{"compound": "PtSn4", "space_group": "Ccce, #68", "system": "+1.5% (001) biaxial strain", "method": "r2SCAN", "d_max from Pt to its first coordination shell [Å]": 2.822, "lattice strain perpendicular to the (001) planes [%]": -1.112}